compound & space group & theory & magnetization M [Bohr magnetons per atom] \\
\hline
PbLuAgF6 (lead lutetium silver fluoride) & P312 & HSE06 & 0.00 \\